Calculated properties

Task: estimate the r2SCAN+rVV10 result for MoCl5 adsorbed on a full inhibitor layer of pyrrole (bound by pyrrole + OH* → C4H4N* + H2O; 2.7 per nm²) on amorphous Al2O3 with 7.2 OH per 100 Å² of surface (surface cell area 1.11 nm²) (remark: one patch of a glass that a learned potential made; the slab has a lower form).
Answer: nearest-neighbor distance from the molecule's Cl to surface H 2.33 Å, nearest-neighbor distance from the molecule's Cl to surface Al 2.40 Å, Mo height of the precursor above the pristine layer's top heavy atom 0.2 Å and q_Bader of the adsorbed molecule -0.74 e

Q: What does r2SCAN+rVV10 give for SiCl4 adsorbed on dried amorphous SiO2, with strained, exposed Si and 1.4 free OH per nm² (1.45 nm² cell) (remark: one patch of a glass that a learned potential made; the slab has a lower form)?
A: The nearest-neighbor distance from the molecule's Cl to surface H is 2.41 Å and the q_Bader of the adsorbed molecule is 0.03 e.

Q: What does r2SCAN+rVV10 give for chlorotrimethylsilane adsorbed on amorphous Si3N4 with 4.3 NH2 and 4.3 NH per nm² (1.16 nm² cell) (remark: one patch of a glass that a learned potential made; the slab has a lower form)?
A: The nearest-neighbor distance from the molecule's Cl to surface H is 2.70 Å and the q_Bader of the adsorbed molecule is 0.00 e.